Calculated properties

tetragonal Ni2AuCd (space group P4/mmm) by DFT-r2SCAN → average v_F 2.856 10⁵ m/s
cubic CdSn (space group Pm-3m) by vdW-DF3-opt2 (remark: doubtful) → average v_F 12.17 10⁵ m/s
orthorhombic Ag2CuSn (space group Amm2) by DFT-r2SCAN (remark: doubtful) → average v_F 10.78 10⁵ m/s
tetragonal Cd2PtAg (space group P4/mmm) by WC (remark: doubtful) → average v_F 8.824 10⁵ m/s
ZnSi (space group R-3m), on the lattice of ZnAl by DFT-PBEsol (remark: doubtful) → average v_F 10.96 10⁵ m/s
Pd3Ag (space group Pm-3m), -2.25% biaxial strain in the (001) plane by DFT-r2SCAN (remark: doubtful) → average v_F 3.120 10⁵ m/s, strain-induced change in total energy 8.437 meV/atom
tetragonal SrMg2La (space group P4/mmm) by DFT-HSE06 (remark: doubtful) → average v_F 3.348 10⁵ m/s
rhombohedral LaLuS2 (space group R3m) by rSCAN (remark: doubtful) → average v_F 3.780 10⁵ m/s
tetragonal Nb2MoZn (space group P4/mmm) by DFT-r2SCAN (remark: doubtful) → average v_F 4.097 10⁵ m/s
tetragonal AuPd (space group I4_1/amd), constrained to the PtPd lattice by DFT-r2SCAN (remark: doubtful) → average v_F 3.919 10⁵ m/s
TiTe3 (space group P4/mmm) by DFT-PBEsol (remark: doubtful) → average v_F 4.423 10⁵ m/s
tetragonal ZnAg (space group P4/nmm) by DFT (LDA) (remark: doubtful) → average v_F 12.07 10⁵ m/s